First-principles data

1. Mg₂MnCl₆, freestanding sheet: r²SCAN conduction band minimum below the vacuum level 3.76 eV
2. tetragonal MnAgAl₂ in P4/mmm, No. 123, (110) slab, 5.9 Å thick: r²SCAN calculated Eg 0.00 eV
3. tetragonal KLiCrO₄ in I-4, No. 82, (100) slab, 5.5 Å thick: HSE calculated smallest valence-to-conduction band gap at the same k-point 4.779 eV
4. Cu3Au-type TiPt₃, W_{Ti} defect, substituted fraction x = 1/8: HISS (remark: doubtful) density of states within about 0.4 eV of the Fermi energy 0.495 states/eV per atom
5. orthorhombic Cu₃AsSe₄ in Pmn2₁, No. 31, Cu_{As}⁰ defect, 32 atoms per supercell: LDA density of states within about 0.4 eV of the Fermi energy 0.508 states/eV per atom
6. tetragonal K₂TeCl₄I₂ in I4/mmm, No. 139: SevenNet-l3i5 (machine-learned potential) cell volume per atom 36.0 Å3/atom
7. NbPd14Ag in P4/mmm, Pt substituting for Pd (site 1 of 5), 1 in 28: r²SCAN substitution energy E_sub -0.09 eV
8. monoclinic Ir₂Sb₂SeS in P2₁, No. 4: PET-OMAD-S (machine-learned potential) cell volume per atom 19.0 Å3/atom
9. In4Se3S, Ga substituting for In (site 1 of 4) in a sheet, 6.25% Ga: HSE geometric thickness (center to center of the outermost atoms) 5.381 Å, average distance from the dopant site to its 4 nearest neighbors 2.491 Å, change in the in-plane area per atom -0.851 %
10. trigonal YScSe₂ in P-3m1, No. 164: PET-OMat-S (machine-learned potential) lowest q = 0 optical phonon frequency ν_opt (minus sign if imaginary) 145.9 cm-1
11. Co2PdNi4 in R3m: EAM (force field) Hill-averaged shear modulus GH 64.78 GPa, Hill-averaged Young's modulus 172.4 GPa, elastic stiffness c11 281.0 GPa, elastic stiffness c12 126.9 GPa, elastic stiffness c13 104.2 GPa, elastic stiffness c33 293.2 GPa
12. orthorhombic Ti₄Mo₅ in Fmmm, No. 69: LDA (remark: doubtful: it includes the strain energy of another functional's geometry) ΔHf -0.10 eV per atom
13. FrAg3S2 in P-3m1, neutral S vacancy, 36-atom cell: r2SCAN+D4 calculated largest spacing between adjacent energy levels near the Fermi level 2.326 eV, calculated energy gap between occupied and unoccupied states 2.326 eV
14. rhombohedral Sr₅Ca₃Ni₂S₁₂ in R32, No. 155: rSCAN (remark: doubtful: it includes the strain energy of another functional's geometry) ΔH_mix relative to Ca₄NiS₆ (R-3c) and Sr₄NiS₆ (R-3c) 21.04 meV/atom
15. Ra2TeF2 in I4/mmm, As substituting for Te, 1 in 5: r2SCAN+D3(BJ)-ATM (remark: doubtful: the cell's symmetry or starting geometry may have kept it from a lower structure) substitution energy E_sub 2.74 eV
16. monoclinic SnGe₅ in P2₁/m, No. 11: vdW-DF-cx (remark: doubtful: it includes the strain energy of another functional's geometry) ΔHf 0.03 eV per atom